Calculated properties

We ran r²SCAN with semicore states on a Zn atom (bonded to 4 O at 1.93 to 2.05 Å) in amorphous-phase InGaZnO4 (defect-free quenched configuration #8) (remark: such values missed their lab check; a learned potential made the glass) and found that its ⁶⁷Zn quadrupole coupling constant (C_Q) is -24.0 MHz.